As dangling bond with mixed Al/Ga/In back bonds (one of each) near the As-terminated In₀.₅Ga₀.₅As(001)/Al₂O₃ interface, 1.0 Å into the In0.5Ga0.5As from interface 2, the lower As-terminated (001) face of In0.5Ga0.5As against Al2O3, total charge +1, reaction: As-H + H in a bond of the channel → bare As + H2
functional: HSE06
remark: one path at one site in one model; the bonds that change differ from those named; more than one step, with one saddle converged; a lower spin state wasn't relaxed; not checked against measurements
forward barrier: 2.23 eV
reverse barrier: 0.90 eV

a Si dangling bond (backed by two C and one N) near the interface of nitrided SiO2 on 4H-SiC(11-20), 0.6 Å into the 4H-SiC from interface 1, total charge +1, reaction: Si-H + H on an anion → bare Si + H2
functional: HISS
remark: one path at one site in one model; the same calculation in HSE06 missed its lab check
forward barrier: 2.32 eV
reverse barrier: 0.49 eV
reaction energy (final less initial state): 1.82 eV

Si dangling bond (backed by two Si and one O) near the interface of SiO2 on Si(001) (model 3), 0.7 Å into the Si from interface 2, total charge 0, reaction: Si• + H2 → Si-H + H
functional: r2SCAN+rVV10
remark: one path at one site in one model; the released atom ends up bonded, not free; the same calculation in HSE06 missed its lab check
forward barrier: 0.43 eV
reverse barrier: 0.48 eV
reaction energy (final less initial state): -0.05 eV

silicon dangling bond with two Si neighbors and one O neighbor, near the interface between Si(001) and HfO₂, 0.4 Å into the Si from interface 1, the upper (001) face of Si against HfO2, total charge 0, reaction: Si-H → bare Si + H on a nearby anion
functional: RPBE
remark: one path at one site in one model; the same calculation in HSE06 missed its lab check
forward barrier: 1.57 eV